Simulation summary

Q: What does GGA-PBEsol give for the platinum impurity atom on the (111) facet of copper (Cu) (Fm-3m) (surface: unreconstructed (557), step type: A, terrace width: 12.4 Å, step length per Pt: 7.6 Å, substitution site: step-foot Cu (top layer))?
A: The vertical position with respect to the bulk-terminated step edge (positive upward) is -1.97 Å, the Δx from the unrelaxed step edge (+x towards the lower terrace) is 1.52 Å and the shortest Pt-Cu interatomic distance is 2.52 Å.